osbornite (TiN), (110) facet, 7.5 Å film by LDA (remark: doubtful: it includes the strain energy of another functional's geometry) -> surface energy γ 3.4 J m-2
ScGa (Pm-3m), (110) surface, 9.5 Å film by LDA (remark: doubtful: it includes the strain energy of another functional's geometry) -> surface energy γ 1.4 J m-2
Ga3P2As (Imm2), (010) surface, 5.9 Å film by PBE -> surface energy γ 0.8 J m-2
SiGe₇ (Amm2, No. 38), neutral vacancy on the Ge sublattice (site 2 of 5), 32-atom cell by LDA -> theoretical ε(lowest unoccupied) − ε(highest occupied) 0.000 eV